Compound, System, Theory, Remark, Result
α-cristobalite SiO2(101) slab with single (Q3) silanols at a coverage of 4.9 nm⁻², "Cl atom (in C4H9Cl2HfO; bonded to Hf; one of 2 alike) of the adsorbed product of the step O-HfCl3* + tBuOH → O-HfCl2(OtBu)* + HCl (earlier: HfCl4 binds at O-H and loses Cl as HCl), adsorbate coverage of 0.61 per nm²", r²SCAN+rVV10, the product may have lower forms, d_Cl-Hf 2.35 Å; z coordinate relative to the highest non-hydrogen atom of the slab without adsorbate 2.9 Å
bare amorphous InGaZnO4, "Cl atom (bonded to Hf, and to Ga of the surface) of intact adsorbed HfCl4, coverage 0.86 per nm²", r²SCAN+rVV10, "one small patch, and a learned potential made the glass", d_Cl-Hf 2.44 Å; Cl(adsorbate)-Ga(surface) bond distance 2.58 Å; z coordinate relative to the highest non-hydrogen atom of the slab without adsorbate 0.4 Å